Simulation summary

Q: What does HSE06 hybrid DFT give for a Si dangling bond (backed by two O and one Si) near the interface of SiO2 on Si(110) (1.4 Å into the amorphous SiO2 from interface 1, total charge 0, reaction: Si• + H2O → Si-OH + H) (remark: one path at one site in one model; the released atom ends up bonded, not free; an end point may not be fully relaxed; the path dips below its start; not checked against measurements)?
A: The IS energy referenced to the separated reactants, neutral dangling bond and gas-phase H2O is -0.10 eV.

Q: What does r2SCAN+rVV10 give for a near-interface Si dangling bond with three O neighbours in SiO2 on the polar 4H-SiC surfaces (4.6 Å into the amorphous SiO2 from interface 1, the Si face, (0001), of 4H-SiC against SiO2, total charge 0, reaction: Si• + H2O → Si-OH + H) (remark: one path at one site in one model; not checked against measurements)?
A: The IS energy referenced to the separated reactants, neutral dangling bond and gas-phase H2O is -0.45 eV and the ΔEFS vs. DB⁰ + H2O(g) is -0.94 eV.

Q: What does r2SCAN meta-GGA give for a Si dangling bond (backed by three Si) near the interface of Al2O3 on Si(001) (0.5 Å into the Si from interface 2, the lower (001) face of Si against Al2O3, total charge 0, reaction: Si• + H2O → Si-OH + H) (remark: one path at one site in one model; the released atom ends up bonded, not free; the start was held apart, and is no minimum; the path dips below its start; not checked against measurements)?
A: The IS energy referenced to the separated reactants, neutral dangling bond and gas-phase H2O is -0.18 eV.